Computed values

At the DFT-r2SCAN level, half-Heusler FeTiTe (at 300 K) shows a third-order force as a percentage of the second-order force for classical thermal displacements of 13, a Γ_4ph as a percentage of Γ_total for heat-carrying phonons of 3 and a 100 × κC/(κP + κC) of 0.00.